DFT results

Formula; System; Theory; Remark; Result
perovskite (BaTiO3)_8 containing 1 Ba-site Ca and 1 Ti-site Hf; space group R3m, single quasi-random configuration, relaxed stress-free cell; DFT (PBEsol); not checked against measurements; "softest optical mode frequency at Γ (40 atoms per cell, LO-TO splitting not included) 60 cm-1; highest Γ-point optical phonon frequency (40-atom cell, without LO-TO splitting) 804 cm-1"
perovskite NaTaO3; (111) film at +2% biaxial strain, space group P21/c; DFT (PBEsol); not checked against measurements; "softest optical mode frequency at Γ (20 atoms per cell, LO-TO splitting not included) 45 cm-1; highest Γ-point optical phonon frequency (20-atom cell, without LO-TO splitting) 922 cm-1"
anatase TiO2 with 1 In for Ti and 1 V for Ti in 16 formula units; lowest arrangement found, stress-free, space group P1; DFT (PBEsol); not checked against measurements; "softest optical mode frequency at Γ (48 atoms per cell, LO-TO splitting not included) 34 cm-1; highest Γ-point optical phonon frequency (48-atom cell, without LO-TO splitting) 926 cm-1"